{"compound": "manganese palladium telluride MnPdTe4", "space_group": "C2/m", "method": "r²SCAN+rVV10", "largest atomic moment [μB]": 3.70, "magnetisation [T]": 0.00, "size of the spin polarisation at Fermi level [%]": 0.00, "lead of parallel spins over the best other order [meV per magnetic atom]": -7}
{"compound": "rocksalt ZnO", "space_group": "Fm-3m", "expt.": "ZnO (P63mc): band gap = 3.35 eV (300 K)", "method": "HSE", "calculated least direct gap [eV]": 4.05}